Computed values

Formula; Symmetry; Method; Density of states within about 0.2 eV of the Fermi level [states/eV per atom]
Ge₂S₃Te; P3m1, #156; rev-vdW-DF2; 0.363